First-principles data

When TiO₂ (rutile phase, 8-f.u. supercell, 1 Ti replaced with Sn) ((101) film clamped to the lattice of MoO2, space group P1, the ideal rutile cell's axes, single domain at 0 K and fixed strain) is calculated with r2SCAN+rVV10 with PBEsol's Born charges and ε∞ (remark: this method missed its lab check; for one orientation of the dopants; the cell is polar, so this may be a frozen ferroelectric's response; undoped rutile TiO2 comes out much too soft), the isotropic average of the static dielectric tensor is 103, the static relative permittivity along the film normal is 120, the ε_a(0) is 84.7, the b-axis static dielectric constant is 95.8 and the total (ionic + electronic) dielectric constant in the c direction is 129.
When ZrO₂:Zn (Pca2₁, 3.12% cation-site substitution, 1.56% of O sites vacant for charge balance) (stress-free, one quasi-random Zr31ZnO63 cell) is calculated with r2SCAN, the one third of the trace of the static dielectric tensor at fixed strain is 25.8, the ε_aa(0) at fixed strain, a being the long axis is 21.5, the static dielectric constant along b at fixed strain is 27.4 and the polar-axis (c) static dielectric constant, strain-clamped is 28.5.
We ran PBEsol on Cr-doped tetragonal (P42/nmc) ZrO₂ with Cr on 12.5% of cation sites and compensating vacancies on 3.12% of O sites (stress-free, one quasi-random Zr28Cr4O62 cell) (remark: the same calculation in r2SCAN+rVV10 missed its lab check; the tetragonal cell is distorted, and is tetragonal only on average) and found that its one third of the trace of the static dielectric tensor at fixed strain is 34.9, its lowest eigenvalue of the clamped static dielectric tensor is 24.1, its intermediate principal low-frequency dielectric constant at constant strain, ionic plus electronic is 28.9 and its highest principal component of the static clamped-strain permittivity is 51.6.
When Sr-doped tetragonal (P42/nmc) ZrO₂ with Sr on 6.25% of cation sites and compensating vacancies on 3.12% of O sites (clamped to the polar phase's (001) plane at 0% biaxial strain, in its own lowest orientation, one quasi-random Zr30Sr2O62 cell) is calculated with r2SCAN+rVV10 (remark: this method missed its lab check; the tetragonal cell is distorted, and is tetragonal only on average), the one third of the trace of the static dielectric tensor at fixed strain is 36.9, the out-of-plane static permittivity at fixed strain, fourfold axis in plane is 44.3, the lowest eigenvalue of the clamped static dielectric tensor is 23.6, the intermediate principal low-frequency dielectric constant at constant strain, ionic plus electronic is 35.0 and the highest principal component of the static clamped-strain permittivity is 52.2.
When rutile-structured TiO₂ with 1 aluminum substituted for titanium and 1 interstitially incorporated hydrogen per 8 formula units (lowest arrangement found, (110) film at 0% biaxial strain, space group P1, the ideal rutile cell's axes a ≤ b, single domain at 0 K and fixed strain) is calculated with r2SCAN+rVV10 with PBEsol's Born charges and ε∞ (remark: this method missed its lab check; the cell is polar, so this may be a frozen ferroelectric's response; undoped rutile TiO2 comes out much too soft), the isotropic average of the static dielectric tensor is 97.3, the static relative permittivity along the film normal is 90.8, the ε_a(0) is 77.3, the b-axis static dielectric constant is 88.9 and the total (ionic + electronic) dielectric constant in the c direction is 126.
We ran LDA on HfO₂:La (Pca2₁, 6.25% cation-site substitution, 1.56% of O sites vacant for charge balance) ((001) film at -2% biaxial strain, one quasi-random Hf30La2O63 cell) (remark: not checked against measurements) and found that its one third of the trace of the static dielectric tensor at fixed strain is 21.1, its low-frequency dielectric constant along the growth direction at constant strain is 22.7, its orientationally averaged ε_∞ is 5.16, its ε_aa(0) at fixed strain, a being the long axis is 18.6, its static dielectric constant along b at fixed strain is 22.0 and its polar-axis (c) static dielectric constant, strain-clamped is 22.7.
We ran LDA on an anatase TiO₂ supercell of 8 formula units with 2 Ti replaced by Al and 1 O vacancy (lowest arrangement found, (101) film at +2% biaxial strain, space group P-1, the ideal anatase cell's axes, single domain at 0 K and fixed strain) (remark: the same calculation in r2SCAN+rVV10 missed its lab check; for one orientation of the dopants) and found that its isotropic average of the static dielectric tensor is 19.8, its static relative permittivity along the film normal is 15.8, its ε_a(0) is 16.2, its b-axis static dielectric constant is 23.6 and its total (ionic + electronic) dielectric constant in the c direction is 19.4.
When cation-codoped polar orthorhombic ZrO₂ containing Ga (6.25% of cation sites) and Nb (6.25% of cation sites) (stress-free, one quasi-random Zr28Ga2Nb2O64 cell) is calculated with r2SCAN, the one third of the trace of the static dielectric tensor at fixed strain is 27.8, the ε_aa(0) at fixed strain, a being the long axis is 21.5, the static dielectric constant along b at fixed strain is 30.5 and the polar-axis (c) static dielectric constant, strain-clamped is 31.4.
We ran r2SCAN on monoclinic (P21/c) HfO2 with Al on 12.5% of the cation sites, Ge on 6.25% of the cation sites and compensating vacancies on 3.12% of the O sites (stress-free, one quasi-random Hf26Al4Ge2O62 cell) and found that its one third of the trace of the static dielectric tensor at fixed strain is 18.8, its lowest eigenvalue of the clamped static dielectric tensor is 16.3, its intermediate principal low-frequency dielectric constant at constant strain, ionic plus electronic is 19.3 and its highest principal component of the static clamped-strain permittivity is 20.9.
When polar orthorhombic (Pca21) Hf0.5Zr0.5O2 with Be on 3.12% of the cation sites and compensating vacancies on 1.56% of the O sites ((001) film at -2% biaxial strain, one quasi-random Zr16Hf15BeO63 cell) is calculated with r2SCAN+rVV10 (remark: not checked against measurements), the one third of the trace of the static dielectric tensor at fixed strain is 21.4, the low-frequency dielectric constant along the growth direction at constant strain is 23.8, the orientationally averaged ε_∞ is 4.83, the ε_aa(0) at fixed strain, a being the long axis is 18.3, the static dielectric constant along b at fixed strain is 22.1 and the polar-axis (c) static dielectric constant, strain-clamped is 23.8.
When polar orthorhombic Hf₀.₅Zr₀.₅O₂ with Ce substituting for 6.25% of the cations ((111) film at +1% biaxial strain, one quasi-random Hf15Zr15Ce2O64 cell) is calculated with LDA (remark: not checked against measurements), the one third of the trace of the static dielectric tensor at fixed strain is 25.0, the low-frequency dielectric constant along the growth direction at constant strain is 24.4, the orientationally averaged ε_∞ is 5.50, the ε_aa(0) at fixed strain, a being the long axis is 21.8, the static dielectric constant along b at fixed strain is 27.3 and the polar-axis (c) static dielectric constant, strain-clamped is 26.0.
When a perovskite cell of 8 CaTiO₃ units with co-substitution of 1 Ti by Al and 1 O by F (lowest arrangement found, stress-free, space group P1, pseudocubic axes a ≤ b ≤ c, single domain at 0 K and fixed strain) is calculated with r2SCAN+rVV10 with PBEsol's Born charges and ε∞ (remark: this method missed its lab check; the cell is polar, so this may be a frozen ferroelectric's response; r2SCAN+rVV10 overestimates undoped CaTiO3's permittivity), the isotropic average of the static dielectric tensor is 155, the ε_a(0) is 107, the b-axis static dielectric constant is 165 and the total (ionic + electronic) dielectric constant in the c direction is 193.